DFT results

1. hydroxylated (0001) surface of hexagonal La2O3 with 10.0 OH groups per nm², MoCl5 adsorbed on a full inhibitor layer of aniline (bound by aniline + OH* → C6H6N* + H2O; 3.3 per nm²), 1.20 nm² surface unit cell: transition-state theory on r2SCAN+rVV10 (remark: not checked against measurements; the adsorbed precursor is ionized, so this holds only at about one per cell; the slab has a lower form; the surface has many forms, and lower ones may exist; with estimated vibrations) Arrhenius activation energy of molecular desorption at 400 °C 0.92 eV, base-10 logarithm of the Arrhenius A factor for non-dissociative desorption in s⁻¹ at 400 °C 16.5, log10 of the rate constant for non-dissociative desorption in s⁻¹ at 250 °C 7.7, log10 of the rate constant for non-dissociative desorption in s⁻¹ at 400 °C 9.7, log10 of the rate constant for non-dissociative desorption in s⁻¹ at 550 °C 10.9
2. α-cristobalite SiO2(101) with 4.9 NH2 per nm², reaction N-H* + Hf(MeCp)2Me(OMe) → N-Hf(MeCp)2(OMe)* + CH4 (Hf(MeCp)2Me(OMe) = methoxo(methyl)bis(methylcyclopentadienyl)hafnium), 1.63 nm² cell: rev-vdW-DF2//r2SCAN+rVV10 (remark: not checked against measurements; the slab has a lower form; the surface is metastable, as it has a lower form) E(adsorbed products) − E(separated reactants) -1.65 eV, overall reaction energy, separated reactants to separated products -1.43 eV, energy of desorption of the volatile product 0.22 eV
3. Co native oxide surface model: wurtzite CoO(0001), 5.7 OH/nm², all bridging, reaction C4H9S* + H2 → BuSH + H* at a full inhibitor layer of butanethiol (bound by BuSH + OH* → C4H9S* + H2O; 5.7 per nm²), 1.40 nm² surface unit cell: r2SCAN+rVV10 (remark: this method missed its lab check on layers' densities and losses; a higher saddle may lie on the way; an unconfirmed saddle; the reference surface relaxed to a lower form; the surface rearranged as it relaxed) transition-state energy relative to the separated reactants 1.17 eV
4. Si0.5Ge0.5(100)-(2×1), with one H on each dimer atom, reaction Si-H* + HfCp(NMe2)3 → Si-NMe2* + HfH(C5H5)(NMe2)2 (HfCp(NMe2)3 = (cyclopentadienyl)tris(dimethylamido)hafnium), 1.22 nm² cell: ωB97M-V//r2SCAN+rVV10 (remark: not checked against measurements; one random arrangement of the alloy) E(adsorbed products) − E(separated reactants) -0.38 eV, overall reaction energy, separated reactants to separated products 0.19 eV, energy of desorption of the volatile product 0.57 eV
5. amorphous Si3N4 with 4.3 NH2 and 4.3 NH per nm², reaction [C7H5O2]* + Hf(NMe2)4 → NMe2* + [C7H5O2]Hf(NMe2)3 (Hf(NMe2)4 = tetrakis(dimethylamido)hafnium) at a full inhibitor layer of benzoic acid (bound by PhCOOH + NH2* → C7H5O2* + NH3; 4.3 per nm²), less one molecule per cell,, 1.16 nm² cell, gas at 10 Pa: transition-state theory on rev-vdW-DF2//r2SCAN+rVV10 (remark: not checked against measurements; from a constrained structure, not a true saddle; its edge-sharing tetrahedra may be unusually reactive; one patch of a glass that a learned potential made; the slab has a lower form; with estimated vibrations) log10(k/s⁻¹) from the adsorbed state at 250 °C -35.4
6. non-crystalline Al2O3 with 7.2 surface OH groups per square nanometer, reaction O-H* + WOCl4 → O-WOCl3* + HCl at a full inhibitor layer of (dimethylamino)trimethylsilane (bound by SiMe3(NMe2) + H* → SiC3H9* + C2H7N; 2.7 per nm²), 1.11 nm² surface unit cell: r2SCAN+rVV10 (remark: one patch of a glass that a learned potential made; the slab has a lower form) reacting H-Cl distance at the transition state 1.41 angstrom, reacting W-O distance at the transition state 1.90 angstrom, reacting O-H distance at the transition state 1.46 angstrom, reacting W-Cl distance at the transition state 3.13 angstrom
7. bare cubic TaN(100), distorted, reaction [C2H3O2]* + HfCl4 → Cl* + [C2H3O2]HfCl3* at a full inhibitor layer of acetic acid (bound by AcOH → C2H3O2* + ½ H2; 5.2 per nm²), 1.54 nm² cell: optB88-vdW//r2SCAN+rVV10 (remark: not checked against measurements; the ideal slab's distortion is peculiar to this cell) transition-state energy relative to the separated reactants 0.42 eV
8. clean Cu(111), full inhibitor layer of diethyl disulfide (bound by Et2S2 → 2 C2H5S*), 1.48 nm² slab cell, inhibitor loading 2.7 molecules/nm²: r2SCAN+rVV10 largest opening diameter after removal of the most weakly bound molecule 2.7 angstrom, fractional surface coverage by the molecules' van der Waals spheres 0.95, diameter of the largest opening between the molecules 0.9 angstrom, average adsorbate height above the surface (to the top atom of each molecule) 5.3 angstrom
9. amorphous MoO3 with 4.1 OH per nm² (a model of molybdenum's native oxide), carrying the product of Ru(dmbd)(CO)3 → Ru(dmbd)(CO)2* + CO, reaction Ru(dmbd)(CO)2* + H2 → RuH(dmbd)(CO)2* + H* (with that H on an atom that held the fragment), 1.46 nm² cell, gas at 10 Pa: transition-state theory on rev-vdW-DF2//r2SCAN+rVV10 (remark: not checked against measurements; a structure isn't fully relaxed; from a constrained structure, not a true saddle; its electronic state is in doubt; one patch of a glass that a learned potential made; the adsorbed and transition states count from slightly different forms of the surface; the precursor's own reaction is doubtful; the product can fall back, so it assumes a further step that takes 1 s; the reference surface relaxed to a lower form; with estimated vibrations) log10 of the net rate per site in s⁻¹ at 150 °C, ignoring competing reactions -6.4, log10 of the net rate per site in s⁻¹ at 250 °C, ignoring competing reactions -6.2, log10 of the net rate per site in s⁻¹ at 350 °C, ignoring competing reactions -6.9, log10 of the net rate per site in s⁻¹ at 450 °C, ignoring competing reactions -7.4
10. clean W(110), reaction HfCp2Me2 → Hf(C5H5)2Me* + Me* (HfCp2Me2 = bis(cyclopentadienyl)dimethylhafnium) at a full inhibitor layer of aniline (bound by aniline → C6H6N* + ½ H2; 2.7 per nm²), less one molecule per cell,, 1.48 nm² slab cell, gas phase at 10 Pa: transition-state theory on rev-vdW-DF2//r2SCAN+rVV10 (remark: not checked against measurements; a lower path may exist; the product can fall back, so it assumes a further step that takes 1 s; with estimated vibrations) log10 of the net rate per site in s⁻¹ at 150 °C, ignoring competing reactions -6.4, log10 of the net rate per site in s⁻¹ at 250 °C, ignoring competing reactions -8.3, log10 of the net rate per site in s⁻¹ at 350 °C, ignoring competing reactions -9.6
11. amorphous HfO2 with 6.7 OH per nm², reaction [C8H17S]* + Hf(NMe2)4 → NMe2* + [C8H17S]Hf(NMe2)3 (Hf(NMe2)4 = tetrakis(dimethylamido)hafnium) at a full inhibitor layer of 1-octanethiol (bound by OctSH + OH* → C8H17S* + H2O; 4.2 per nm²), 1.19 nm² cell, gas at 10 Pa: transition-state theory on HSE06-D3(BJ)//r2SCAN+rVV10 (remark: not checked against measurements; a higher saddle may lie on the way; from a constrained structure, not a true saddle; one patch of a glass that a learned potential made; the separated products may be too high; with estimated vibrations) log10 of the net rate per site in s⁻¹ at 150 °C, ignoring competing reactions -34.9, log10 of the net rate per site in s⁻¹ at 250 °C, ignoring competing reactions -29.6, log10 of the net rate per site in s⁻¹ at 350 °C, ignoring competing reactions -26.0
12. hydroxylated wz-ZnO(0001) slab with a bridging OH surface density of 5.6 nm⁻², reaction [C6H6N]* + HfCl4 → Cl* + [C6H6N]HfCl3 at a full inhibitor layer of aniline (bound by aniline + OH* → C6H6N* + H2O; 4.9 per nm²), less one molecule per cell,, 1.44 nm² surface unit cell: rev-vdW-DF2//r2SCAN+rVV10 (remark: not checked against measurements; the polar slab has an unscreened field) overall reaction energy, separated reactants to separated products 0.45 eV
13. clean TiN (100) facet, reaction [C4H9S]* + MoO2(acac)2 → acac* + [C4H9S]MoO2(acac) (MoO2(acac)2 = bis(acetylacetonato)dioxomolybdenum) at a full inhibitor layer of butanethiol (bound by BuSH → C4H9S* + ½ H2; 5.6 per nm²), 1.78 nm² surface unit cell: optB88-vdW//r2SCAN+rVV10 (remark: not checked against measurements; from a constrained structure, not a true saddle; its electronic state is in doubt; the reference layer relaxed to a lower form) transition-state energy relative to the separated reactants 6.04 eV, Ea from the adsorbed state 6.87 eV
14. non-crystalline Ta2O5 (OH coverage 4.7 nm⁻²) carrying the Mo(cht)(CO)2* fragment of Mo(cht)(CO)3 → Mo(cht)(CO)2* + CO, reaction Mo(cht)(CO)2* + H2 → Mo(cht)(CO)(H2)* + CO, 1.27 nm² slab cell, gas phase at 10 Pa: transition-state theory on ωB97M-V//r2SCAN+rVV10 (remark: not checked against measurements; one patch of a glass that a learned potential made; the ligand could probably leave far faster unaided; the slab has a lower form; with estimated vibrations) log10 of the net rate per site in s⁻¹ at 150 °C, ignoring competing reactions -11.3, log10 of the net rate per site in s⁻¹ at 250 °C, ignoring competing reactions -8.0, log10 of the net rate per site in s⁻¹ at 350 °C, ignoring competing reactions -5.7, log10 of the net rate per site in s⁻¹ at 450 °C, ignoring competing reactions -4.0
15. bare Mo(110), reaction C3H4F3S* → C3H4F3* + S* at a full inhibitor layer of CF3C2H4SH (bound by CF3C2H4SH → C3H4SF3* + ½ H2; 5.9 per nm²), 1.54 nm² cell: r2SCAN+rVV10 (remark: the top and products are at different molecules of the layer) partial charge of the reacting Mo atom at the transition state from Bader analysis 0.23 e, partial charge of the reacting C atom at the transition state from Bader analysis -0.18 e, partial charge of the reacting S atom at the transition state from Bader analysis -0.71 e
16. bare Ru(0001), reaction [C6H5O]* + Hf(NMe2)4 → NMe2* + [C6H5O]Hf(NMe2)3* (Hf(NMe2)4 = tetrakis(dimethylamido)hafnium) at a full inhibitor layer of phenol (bound by phenol → C6H5O* + ½ H2; 2.5 per nm²), less one molecule per cell,, 1.57 nm² cell: rev-vdW-DF2//r2SCAN+rVV10 (remark: not checked against measurements; an unconfirmed saddle) transition-state energy relative to the separated reactants 0.06 eV, Ea from the adsorbed state 0.97 eV
17. bare Cu(100) versus amorphous SiO2 with 4.1 OH per nm², initial uptake of (cyclopentadienyl)tris(dimethylamido)hafnium with no inhibitor, precursor at 10 Pa: transition-state theory on optB88-vdW//r2SCAN+rVV10 (no better than guessing on published processes) (remark: r2SCAN+rVV10 missed its lab check on sticking probabilities; first steps on ideal surfaces, not a film's selectivity; one patch of a glass that a learned potential made; the limits are for a further step that takes 1 s or no time; the slab has a lower form; this approach missed its lab check on selectivity; uptake on Cu(100) may be too high) lower limit of log_10[R_uptake(Cu(100))/R_uptake(SiO2)] at 150 °C -2.1, lower limit of log_10[R_uptake(Cu(100))/R_uptake(SiO2)] at 350 °C -6.9, upper bound on log10 of the uptake-rate ratio, Cu(100) to SiO2, at 150 °C 0.0, upper bound on log10 of the uptake-rate ratio, Cu(100) to SiO2, at 350 °C -4.1
18. clean TiC (100) facet, tricarbonyl(trimethylenemethane)ruthenium adsorbed, 1.21 nm² surface unit cell: transition-state theory on r2SCAN+rVV10 (remark: not checked against measurements; a lower, reacted state exists) Arrhenius activation energy of molecular desorption at 250 °C 1.68 eV, base-10 logarithm of the Arrhenius A factor for non-dissociative desorption in s⁻¹ at 250 °C 20.2, log10 of the rate constant for non-dissociative desorption in s⁻¹ at 150 °C 0.2, log10 of the rate constant for non-dissociative desorption in s⁻¹ at 250 °C 4.1, log10 of the rate constant for non-dissociative desorption in s⁻¹ at 350 °C 6.6, log10 of the rate constant for non-dissociative desorption in s⁻¹ at 450 °C 8.5
19. Si(100)-(2×1), with one Cl on each dimer atom versus amorphous SiO2 with 4.1 OH per nm², initial uptake of SnCl4 with no inhibitor, precursor at 10 Pa: transition-state theory on r2SCAN+rVV10 (no better than guessing on published processes) (remark: this method missed its lab check on sticking probabilities; first steps on ideal surfaces, not a film's selectivity; one patch of a glass that a learned potential made; the limits are for a further step that takes 1 s or no time; the slab has a lower form; this approach missed its lab check on selectivity; uptake on Cl-terminated Si is rough; uptake on SiO2 may be too low) log10(uptake rate on Cl-terminated Si / uptake rate on SiO2) at 250 °C (lower bound) -24.5, log10(uptake rate on Cl-terminated Si / uptake rate on SiO2) at 400 °C (lower bound) -21.8, log10(uptake rate on Cl-terminated Si / uptake rate on SiO2) at 550 °C (lower bound) -20.1, upper limit of log10 selectivity (ratio of uptake rates) for Cl-terminated Si over SiO2 at 250 °C -16.5, upper limit of log10 selectivity (ratio of uptake rates) for Cl-terminated Si over SiO2 at 400 °C -12.6, upper limit of log10 selectivity (ratio of uptake rates) for Cl-terminated Si over SiO2 at 550 °C -10.1
20. CoSi2(111) (bare, Si-Co-Si termination), MoF6 adsorbed, 1.10 nm² surface unit cell: transition-state theory on rev-vdW-DF2//r2SCAN+rVV10 (remark: not checked against measurements; includes a rearrangement of the surface; the adsorbed molecule has a nearly broken bond) Arrhenius activation energy of molecular desorption at 250 °C 1.43 eV, log10 of the rate constant for non-dissociative desorption in s⁻¹ at 150 °C -0.9, log10 of the rate constant for non-dissociative desorption in s⁻¹ at 250 °C 2.4, log10 of the rate constant for non-dissociative desorption in s⁻¹ at 350 °C 4.6, log10 of the rate constant for non-dissociative desorption in s⁻¹ at 450 °C 6.1
21. W native oxide, modeled as a-WO3 with 4.1 OH/nm², reaction [C2H3O2]* + MoCl5 → Cl* + [C2H3O2]MoCl4 at a full inhibitor layer of acetic acid (bound by AcOH + OH* → C2H3O2* + H2O; 3.4 per nm²), 1.46 nm² surface unit cell: optB88-vdW//r2SCAN+rVV10 (remark: not checked against measurements; from a constrained structure, not a true saddle; one patch of a glass that a learned potential made) transition-state energy relative to the separated reactants 0.60 eV, Ea from the adsorbed state 1.83 eV
22. clean Co(0001), reaction Ru(chd)(CO)3 → Ru(CO)3* + chd* (Ru(chd)(CO)3 = tricarbonyl(1,3-cyclohexadiene)ruthenium), 0.84 nm² slab cell, gas phase at 10 Pa: transition-state theory on rev-vdW-DF2//r2SCAN+rVV10 (remark: this method missed its lab check on sticking probabilities; from a constrained structure, not a true saddle; with estimated vibrations) log10(k/s⁻¹) from the adsorbed state at 250 °C 3.5